Simulation summary

## trigonal Pt3TiTeSe7 (space group P3m1), at 1 GPa
rev-vdW-DF2 results
volume per atom: 21.3 Å³/atom

## orthorhombic Fe6In2SnPb3 (space group Imm2), at 9 GPa
r²SCAN results
remark: not the ground state
DOS within ~0.4 eV of E_F: 0.488 states/eV per atom
spin polarization around the Fermi energy: -26.35 %
largest local magnetic moment (spin contribution): 2.468 μB

## tetragonal PuOF (plutonium(III) oxyfluoride) (space group P4/nmm)
PBEsol+U results
volume per atom: 15.0 Å³/atom

## tetragonal InAlPAs (space group I41md)
PBEsol+D3 results
reflectance at 589 nm: 50.65 %
index of refraction at 589 nm: 4.897
Im(ñ) at 589 nm: 2.217
index of refraction at 193 nm: 1.031
Im(ñ) at 193 nm: 2.663

## orthorhombic Ag7Ga (space group Fmmm)
HSE06 results
volume per atom: 17.5 Å³/atom

## LuPt2Al (space group Fm-3m), on the lattice of ScPt2Al
HSE12s results
computed band gap: 0.00 eV

## orthorhombic Hf5C4O (space group Immm)
PBEsol results
DOS within ~0.2 eV of E_F: 0.188 states/eV per atom
Voigt–Reuss–Hill shear modulus: 182.5 GPa
E_VRH: 437.4 GPa
Poisson's ratio (Hill): 0.199
polycrystalline longitudinal sound velocity: 6.090 km/s
isotropic aggregate V_S: 3.735 km/s

## cubic TlYbF3 (space group Pm-3m)
r²SCAN results
volume per atom: 16.5 Å³/atom

## trigonal Ta5W (space group P-3m1)
r²SCAN results
DOS within ~0.2 eV of E_F: 1.095 states/eV per atom

## monoclinic InAlGe2O7 (space group C2/m)
HSE06 results
computed min. direct gap: 4.529 eV
median optical transition energy: 11.90 eV

## cubic ReCo2Si (space group Fm-3m), on the lattice of MnCo2Si
PBEsol results
remark: doubtful
net magnetization: 0.23 Bohr magnetons per atom

## MgRu2P (space group Cmcm)
r²SCAN results
DOS within ~0.2 eV of E_F: 0.479 states/eV per atom

## monoclinic C5H5BrIN (space group P21/m)
rVV10 results
remark: doubtful
direction-averaged hole mass m_h (harmonic mean): 3.916 m_0

## rhombohedral NaSc2SbO6 (space group R3)
HSE06 results
computed band gap: 5.31 eV

## cubic Y2Zr2S7 (space group Fd-3m)
PBEsol results
remark: without LO-TO splitting
top zone-centre optical mode: 406 cm⁻¹

## FrKNaSb (space group P-3m1)
r²SCAN results
elastic constant C33: 10.72 GPa
elastic constant C44: 7.87 GPa
Poisson's ratio (Hill): 0.227
polycrystalline longitudinal sound velocity: 2.332 km/s
isotropic aggregate V_S: 1.386 km/s
elastic-constant Debye temperature T_D: 129.8 K

## 2H delafossite copper(I) aluminate, +1% biaxial strain in the (10-10) plane
SevenNet-0 (machine-learned potential) results
strain-induced change in total energy: 2.766 meV atom⁻¹
avg. in-plane stress (+ = tension): 4.262 GPa

## trigonal HgSe (mercuric selenide) (space group P3221)
LDA results
direction-averaged hole mass m_h (harmonic mean): 7.662 m_0
experiment: HgSe (zinc blende, F-43m): hole mass 0.78 m_e (single value)

## tetragonal CoPt2Pd2 (space group I4/mmm)
PBEsol results
remark: without LO-TO splitting
top zone-centre optical mode: 253 cm⁻¹

## hexagonal Pd3Cd (space group P63/mmc)
LDA+SOC results
DOS within ~0.2 eV of E_F: 1.028 states/eV per atom

## VMoB3 (space group Cmcm)
PBEsol results
volume per atom: 8.7 Å³/atom

## orthorhombic ZrSiC2 (space group Pmm2)
PBEsol results
remark: doubtful
mean carrier speed at the Fermi energy: 5.773 10⁵ m/s

## rhombohedral Sb2Sc2Se3Te3 (space group R3m), -1.5% biaxial strain in the (0001) plane
r2SCAN+D3(BJ) results
volume per atom: 27.3 Å³/atom

## Sr2LiO2I (space group R-3m)
PBEsol results
remark: without LO-TO splitting
top zone-centre optical mode: 790 cm⁻¹